hexafluorobutadiene adsorbed on fluorinated monoclinic ZrO2(-111), with 18.0 F per nm², non-dissociative adsorption, θ = 0.75 nm⁻²
functional: r2SCAN+rVV10
remark: the surface is metastable, as it has a lower form
min. d(F–Zr), adsorbate F to surface Zr: 2.69 Å
largest change in C-F bond length on adsorption: 0.038 Å